compound	space group	functional	ΔE_f [eV atom⁻¹]
intermetallic ZrNiPdAl	P63mc	r2SCAN	-0.72